Calculated properties

Q: What does r2SCAN+rVV10 give for AgSiAs (space group R3m)?
A: The shear modulus is 26 GPa and the Young's modulus is 69 GPa.

Task: estimate the r2SCAN+rVV10 result for Na2SiO3 (space group Cmc21).
Answer: formation energy -2.58 eV/atom
Measurements on it find a formation enthalpy of -2.6859 eV/atom (298 K).